{"formula": "TaTe3", "sg": "P21/m", "xc": "optB86b-vdW", "cell volume per atom [Å^3/atom]": 27.7}
{"formula": "SrPt₂Sn₂", "sg": "C2/m, monoclinic", "xc": "DFT-r2SCAN", "magnetization M [μ_B/atom]": 0.00}
{"formula": "Ba2SiTe4", "sg": "P21/m", "xc": "DFT-r2SCAN", "formation energy per atom [eV atom⁻¹]": -1.25}
{"formula": "Cu₂Ag₇AuAlO₂", "sg": "P3m1, trigonal", "xc": "r2SCAN+rVV10", "formation energy per atom [eV atom⁻¹]": -0.68}
{"formula": "Na₂CdF₄", "sg": "I4̄2d, tetragonal", "xc": "DFT-r2SCAN", "static dielectric constant ε0": 9.5}
{"formula": "AgAuS", "sg": "Cmcm", "xc": "DFT-r2SCAN", "D_calc [g cm⁻³]": 8.92, "decomposition energy (negative if stable) [meV per atom]": 12, "energy of cohesion [eV atom⁻¹]": 3.21, "experiment": "AgAuS (petrovskaite): density = 9.44 g/cm³ (X-ray density)"}
{"formula": "RbK₂CuS₂", "sg": "C2/c, monoclinic", "xc": "r2SCAN+rVV10", "magnetization M [μ_B/atom]": 0.00}
{"formula": "HBO2", "sg": "P212121", "xc": "DFT-r2SCAN", "calculated minimum direct band gap [eV]": 7.54}
{"formula": "CsSnBr₂Cl", "sg": "P2₁/c, monoclinic", "xc": "r2SCAN+rVV10", "D_calc [g cm⁻³]": 4.09, "decomposition energy (negative if stable) [meV per atom]": 4, "energy of cohesion [eV atom⁻¹]": 3.18}
{"formula": "Zn₂Al", "sg": "P6₃/mmc, hexagonal", "xc": "DFT-r2SCAN", "magnetization M [μ_B/atom]": 0.00}
{"formula": "MgPt2Si", "sg": "P21", "xc": "DFT-r2SCAN", "formation energy per atom [eV atom⁻¹]": -0.79}
{"formula": "BeCN₂", "sg": "I4̄m2, tetragonal", "xc": "DFT-HSE06", "calculated band gap [eV]": 5.07}
{"formula": "LaPdAl₃", "sg": "I4mm, tetragonal", "xc": "DFT-r2SCAN", "magnetization M [μ_B/atom]": 0.00}
{"formula": "LaNi₂H₄", "sg": "Cmmm, orthorhombic", "xc": "DFT-r2SCAN", "magnetization M [μ_B/atom]": 0.00}
{"formula": "Li₂RhAs", "sg": "F4̄3m, cubic", "xc": "DFT-r2SCAN", "solar absorptance αs (flat surface) [%]": 33, "LSPR quality factor −ε′/ε″ (λ = 633 nm)": 0.30, "reflectance at 633 nm [%]": 46, "T_vis (daylight, 10 nm thick film) [%]": 41, "polarization-dependent reflectance difference (633 nm) [points]": 0, "principal plasma energy ratio ħω_p,mid/ħω_p,max": 1}
{"formula": "Sr₂ZrTeO₆", "sg": "R3̄, rhombohedral", "xc": "r2SCAN with independent particles and HSE06's gap, at 589 nm", "optical birefringence at λ = 589 nm (provided ħω is below the direct bandgap)": 0.013, "refractive index n at 589 nm (below the direct band gap)": 2.38}